DFT results

Co2SrN2 (I4/mcm, no. 140), (100) slab, film 6.0 angstroms in thickness by DFT (r2SCAN) → nearest-neighbor distance averaged over all atoms 1.902 Å, height difference between the highest and lowest nuclei in the film 4.750 Å, shortest interatomic contact 1.705 Å
BaO4 (C2/c, no. 15), (100) slab, film 4.9 angstroms in thickness by DFT (r2SCAN) (remark: doubtful) → nearest-neighbor distance averaged over all atoms 1.591 Å, shortest interatomic contact 1.285 Å